Calculated properties

With r2SCAN+rVV10, we obtain for NaAsS2 in Pm a formation energy per atom of -0.69 eV/atom.
Calculations on BaLaAgTe$_3$ (barium lanthanum silver telluride) in Cmcm with HSE06 yield a calculated electronic band gap of 1.61 eV.